First-principles data

Compound	Space group	Method	Remark	Mixing energy relative to MgCN2 and MgGeN2 in the R-3m structure [meV/atom]
Mg3Ge2CN6	C2/m	DFT (LDA)	doubtful: the cell and its end members may not have kept one structure	410.6
Mg3GeC2N6	C2/m	DFT-r2SCAN	doubtful: the cell and its end members may not have kept one structure	201.7